Calculated properties

When LiI (Fm-3m) is calculated with r²SCAN+D4, the net magnetization is 0.00 μ_B/atom.